Simulation summary

wurtzite gallium(III) nitride (space group P6_3mc), boron-zinc pair (B_Ga–Zn_Ga), charge -1, atom: Zn with 4 N at 2.01 to 2.08 Å, part of the defect by r2SCAN meta-GGA => Bader charge of Zn (ground state) 1.09 e